{"formula": "tetragonal HgCd4SeTe4", "sg": "I-4", "xc": "PBEsol", "lowest zone-center optical phonon frequency (negative if imaginary) [1/cm]": 32.82}
{"formula": "cubic Al2Co", "sg": "Fm-3m", "xc": "HISS", "calculated E_gap [eV]": 0.00}
{"formula": "orthorhombic AlGa3Sb2As2", "sg": "Fmm2", "xc": "PBEsol", "ΔEf [eV/atom]": -0.20}
{"formula": "Ga2Se2S", "sg": "Cm", "xc": "PBEsol", "ΔEf [eV/atom]": -0.59}